We ran PBEsol+D3(BJ) on In2GaAl2PAs4 (Cm) (remark: doubtful: it includes the strain energy of another functional's geometry) and found that its alloy formation enthalpy from the Cm parent compounds In3Al2PAs4 and Ga3Al2PAs4 is 6.009 meV atom⁻¹.